Tb2FeC4 (space group Ibam), (010) surface | DFT (r2SCAN) | surface energy 0.97 J/m2
tetragonal NaGaTe2 (100) surface (space group I4/mcm) | r²SCAN+rVV10 | surface energy 0.29 J/m2
LiWRu2 (space group Fm-3m), (221) surface | DFT (r2SCAN) | surface energy 2.67 J/m2
CaTe2O5 (space group P21/c), (110) surface | r²SCAN+rVV10 | surface energy 0.54 J/m2
cubic AsTe (311) surface (space group Fm-3m) | DFT (r2SCAN) | surface energy 0.27 J/m2
Ag2CdZn (space group P4/mmm), (103) surface | DFT (r2SCAN) | surface energy 0.95 J/m2
Mg6Ni (space group P-1), (21-1) surface, no spin | DFT (r2SCAN) | surface energy 0.80 J/m2
cubic Ga26SbN27 (100) surface (space group Fm-3m) | DFT (r2SCAN) (remark: may be polar) | surface energy 0.43 J/m2